First-principles data

melt-quenched amorphous InGaZnO4 (quench rate 270 K/ps), O atom (bonded to 2 In, 1 Ga and 1 Zn; 3.61 Å from the defect) at interstitial H (charge -1; as a hydroxyl; nearest metals Ga at 2.4 Å, In at 2.5 Å, Zn at 2.6 Å, In at 2.7 Å and Zn at 2.7 Å) by LAK on r2SCAN geometries (remark: such values missed their lab check; a learned potential made the glass; it may ionize in a larger cell; metals trap two of the electrons, and in HSE06 such forms are almost never as stable as charge +1; includes a lasting rearrangement of the glass) -> electric quadrupole coupling constant C_Q of the O-17 nucleus -1.32 MHz
interstitial H in a non-crystalline In-Ga-Zn mixed oxide (In:Ga:Zn = 2:1:1 by moles of metal), 171-atom supercell, sample 8 by DFT-r2SCAN (remark: a learned potential made the glass; the activation energy is too high, to judge by measurements) -> effective long-range hopping barrier with the deepest site as energy zero, charge +1 1.56 eV
(113)[1-10] symmetrical tilt grain boundary in C11b MoSi2 by DFT-r2SCAN -> r_void,max (void center to nearest nucleus) 2.15 Å
amorphous In-Ga-O with In:Ga = 1:1, Ga atom (bonded to 4 O at 1.79 to 1.93 Å), defect-free, melt-quenched sample 2 by HSE06 on r2SCAN geometries (remark: such values missed their lab check; a learned potential made the glass) -> ⁷¹Ga quadrupolar coupling constant C_Q 22.8 MHz
bare Ru(0001), C atom (bonded to 2 H, C and Al, and to Ru of the surface; one of 2 alike) of intact adsorbed AlEt3, coverage 0.99 per nm² by PBEsol ΔSCF on r2SCAN+rVV10 geometries (remark: not checked against measurements; partly dissociated, with a bond stretched by over 18%) -> core-level C 1s binding-energy shift (relative to C bonded to 2 H, C and Al in gaseous AlEt3, after adding the adsorbate-free surface's work function) -0.22 eV
interstitial Cl in a non-crystalline In-Ga-Zn mixed oxide (In:Ga:Zn = 1:1:2 by moles of metal), charge -1, as a chloride ion, with Cl bonded to Zn at 2.46 Å, Zn at 2.56 Å, Zn at 2.61 Å, In at 2.72 Å by DFT-r2SCAN (remark: a learned potential made the glass) -> highest harmonic wavenumber of the defect with the host atoms frozen 255 1/cm, Bader charge on that Cl atom -0.69 e
Gd-doped wurtzite GaN with Gd on 8.33% of cation sites, (0001) layer under equibiaxial strain of -1%, one Ga44Gd4N48 special quasi-random cell, domain-wall-free polarity inversion through the h-BN-like layered structure by HSE06 on r2SCAN+rVV10 geometries (remark: 4f levels left out) -> calculated VBM–CBM gap (at the transition state) 3.11 eV
quartz (silicon(IV) oxide) (space group P3221), carbon–potassium defect pair (C_Si–K_i), charge state 0, C1 symmetry by RPBE at r2SCAN's lattice -> minimum C-O bond distance at the defect site 1.331 Å
ZnO (space group P63mc), Se on O's site at the inversion domain boundary of the type IDB* on (10-10), charge 0 by DFT-r2SCAN -> Bader charge of Se at the site nearest the fault plane -0.91 e, d_NN(Se), site closest to fault plane 2.321 Å, Bader charge of Se far from the fault -0.88 e, shortest bond length of Se in the bulk-like region away from the fault 2.327 Å, relaxation volume at a bulk-like site far from the fault plane 15.4 Å^3
NiAl(110) (clean surface), Cl atom (bonded to In, and to Al of the surface; one of 2 alike) of intact adsorbed InCl3, surface coverage 1.08 nm⁻² by r2SCAN ΔSCF on r2SCAN+rVV10 geometries (remark: its lab check passed, but had no case like this) -> Cl 2p3/2 binding energy (referenced to the Fermi level, calibrated to one measured line) 198.29 eV
Pt-substitutional S in freestanding ML 1T-PtS2 by rev-vdW-DF2 -> stable charge state at midgap Fermi level 0.00 e
iridium (111) surface, bare before adsorption, with 11.8 × 10¹⁴ S atoms/cm² adsorbed, reaction H2S(g) → S(surface) + H2(g), 0.76 nm^2 surface supercell by r2SCAN+rVV10 (remark: this method missed its lab check; a rebuilt layer, which a real surface needn't reach) -> mean differential reaction energy over the range from zero to this coverage -1.10 eV
TiH(NH2)Cl(ads) → TiHCl(ads) + NH2(ads) on mixed-terminated (N/Ti) TiN(100) by harmonic transition-state theory on optB88-vdW//rev-vdW-DF2 (remark: the same calculation in rev-vdW-DF2 missed its lab check on barriers) -> log10(k_1/s⁻¹), forward step, T = 200 °C -3.6, log10(k_1/s⁻¹), forward step, T = 300 °C -0.7, log10(k_1/s⁻¹), forward step, T = 400 °C 1.3, log₁₀(k_−1/s⁻¹), reverse step, per site with θ = 1 for each reacting adsorbate, T = 300 °C 10.7
gas-phase ligand metathesis Ir(acac)(CO)2 + SiH2I2 → IrI(CO)2 + SiH2IOC(CH3)(CHC(CH3)(O)), acac: acetylacetonate by PW6B95-D3(BJ)//ωB97X-D3(BJ) (remark: not checked against measurements) -> singlet TS enthalpy at 298 K with respect to the isolated reactants (step 2 of 2) 57.4 kJ/mol
an adlayer of atomic O on Al-terminated Al3Ti(110), 1.4 nm² cell by rev-vdW-DF2 (remark: the surface itself rearranges) -> work function Φ at 19.3 nm⁻² 5.41 eV
the reaction SiH4* → SiH3* + H* on Si-terminated C54-TiSi2(111) precovered with 17.6 Ti per nm², 1.36 nm² cell by rev-vdW-DF2 (remark: the program warned about an electronic state; the saddle is mainly another motion than the bond's breaking) -> TS Si···H distance (bond cleavage) 1.49 Å, TS imaginary mode frequency with a frozen slab (absolute value) 27 1/cm, q_ads(TS), net Bader charge -0.26 e, zero-point energy contribution to the forward activation barrier -0.02 eV
an adatom of H on free-standing monolayer 2H-WSe2 by rev-vdW-DF2 -> stable charge state at midgap Fermi level 0.00 e
bixbyite diindium trioxide, magnesium–vacancy defect pair (Mg_In–V_In), in the most stable geometry along its diffusion pathway by DFT-PBEsol (remark: the pair may not be bound; a rival form or path lies close; not checked against measurements) -> relaxation volume for q = -4, E_F at the VBM 6.5 Å^3, relaxation volume at charge -4, Fermi level at the bottom of the conduction band -14.7 Å^3
Si–Si bond-breaking reaction in H2O solution between the F⁻ anion and an edge Si(OH)2-Si unit of the H-saturated Si10 cage representing a silicon (100) facet, 3 additional explicit water molecules, 1 M etchant, associative mechanism by ωB97M-V/SMD//B3LYP-D4 (remark: this method missed its lab check) -> E_el(product complex) − E_el(separated reactants) -129.0 kJ/mol
gaseous InHMe, name: hydrido(methyl)indium by binary-encounter-Bethe (BEB) theory on Hartree-Fock orbitals with an ωB97M-V threshold (remark: not checked against measurements) -> rate coefficient for ionization by electron impact (Maxwell–Boltzmann distribution, k_BT_e = 2 eV) 6.9e-16 m³/s, rate coefficient for ionization by electron impact (Maxwell–Boltzmann distribution, k_BT_e = 3 eV) 3.6e-15 m³/s, rate coefficient for ionization by electron impact (Maxwell–Boltzmann distribution, k_BT_e = 5 eV) 1.6e-14 m³/s, rate coefficient for ionization by electron impact (Maxwell–Boltzmann distribution, k_BT_e = 10 eV) 6.7e-14 m³/s
3C-carborundum, vacancy–hydrogen defect pair (V_Si–H_i), 3C polytype, charge -1, spin 1, about C3v symmetry, nucleus: Si with 4 C at 1.83 to 1.91 Å, 1.83 Å from the atom with the most spin, mean of 6 alike by r2SCAN on HSE06 geometries (remark: the isotropic part lacks core polarization) -> ²⁹Si a_iso 10.7 MHz, b(²⁹Si) (A∥ = a + 2b) -0.43 MHz
gas-phase dissociative ionization e⁻ + RuCpCl → RuCp⁺ + Cl + 2 e⁻ by ωB97M-V//ωB97X-D3(BJ) (remark: not checked against measurements) -> 0 K thermochemical threshold energy 10.58 eV
Cd-doped wurtzite ZnO with Cd on 50% of cation sites, unstressed, disorder represented by a single Zn24Cd24O48 quasirandom cell by r2SCAN+rVV10 (remark: not checked against measurements; the gap is narrow, which makes responses unsure) -> electromechanical coupling factor kt² 15.0 %
adsorbate-free (111) surface of CoSi2 with Si/Co/Si as its top three atomic layers, B atom (bonded to 3 Cl, and to Co of the surface) of intact adsorbed BCl3, surface coverage 0.91 nm⁻² by r2SCAN+rVV10 (remark: at best metastable, as a reacted form is lower) -> minimum B–Cl bond length 1.95 Å, length of the longest boron–chlorine bond 1.96 Å, B–Co bond length to the surface 2.01 Å, height h above the top non-H atom of the adsorbate-free slab 1.4 Å